Calculated properties

ErMg₂ (space group No. 141) by r2SCAN+SOC -> magnetization M 0.93 Bohr magnetons per atom
CdMg₃O₄ (space group No. 47), -0.75% uniaxial strain along [100] by PBEsol -> strain-induced change in total energy 0.453 meV per atom, uniaxial stress (tension positive) -1.869 GPa
MoMgO₄ (space group No. 63) by PBEsol (remark: without LO-TO splitting) -> maximum zone-center phonon frequency (no LO-TO splitting) 956 cm^-1
cristobalite-type BAsO4 (space group I-4) by GW (G0W0 from r2SCAN) -> calculated E_g (direct) 8.479 eV
HfSe (space group P-6m2), on the lattice of TiSe by PET-OMat-S (machine-learned potential) -> lowest ω_opt(Γ) (< 0 if imaginary) 258.5 cm^-1
CaO₄Br₂ (space group No. 68) by MACE-MPA-0+D3(BJ) (machine-learned potential) (remark: without LO-TO splitting) -> maximum zone-center phonon frequency (no LO-TO splitting) 701 cm^-1
SnAg₄Sb (space group No. 123), +1% biaxial strain in the (110) plane by HSE06 -> calculated band gap 0.00 eV
rocksalt MgSe (space group No. 225), -2% uniaxial strain along [111] by HSE06 (remark: without LO-TO splitting) -> maximum zone-center phonon frequency (no LO-TO splitting) 189 cm^-1
InAuMg₄ (space group No. 97) by HSE06 -> ΔE_f -0.21 eV/atom
Al₂B₂PAs₃ (space group No. 8) by r2SCAN+D4 -> calculated band gap 0.75 eV
W₄SeTe₇ (space group No. 8), -1.6% uniaxial strain along [001] by rVV10 -> strain-induced change in total energy 2.542 meV per atom, uniaxial stress (tension positive) -1.981 GPa
InGa2BP4 (space group R3m), +0.5% biaxial strain in the (0001) plane by LDA -> strain-induced change in total energy 0.557 meV per atom, direction-averaged in-plane stress σ_ip (positive for tension) 0.933 GPa
ZrKNO₅ (space group No. 15) by SevenNet-l3i5 (machine-learned potential) -> cell volume per atom 12.8 Å^3/atom
pseudocubic Si₃P₄ (space group No. 215), -1.5% biaxial strain in the (110) plane by vdW-DF -> calculated E_g (direct) 0.584 eV
IrMo₅ (space group No. 65) by PBEsol -> electronic DOS in a window of about ±0.2 eV centered on the Fermi energy 1.134 states/eV per atom, polycrystalline shear modulus in the Voigt-Reuss-Hill approximation 99.22 GPa, Young's modulus E in the Hill approximation 267.0 GPa, Poisson's ratio from the Hill-averaged bulk and shear moduli 0.345, polycrystalline P-wave velocity 5.859 km/s, transverse elastic wave velocity in the polycrystal 2.847 km/s
infinite-layer SrCuO2 (space group P4/mmm) by AM05 -> electronic DOS in a window of about ±0.2 eV centered on the Fermi energy 0.179 states/eV per atom, ⟨v_F⟩ 6.763 10⁵ m/s